First-principles data

Q: What does PBEsol give for a (100) thin film of Pd₇Cu₅ (about 7 Å thick ({10-10} on the underlying hexagonal axes), with Zn for the outermost Cu)?
A: The ⟨dNN⟩ is 2.549 Å, the separation of the outermost nuclei along the surface normal is 5.633 Å and the nearest-neighbour distance from a substitution site to the rest of the slab is 2.540 Å.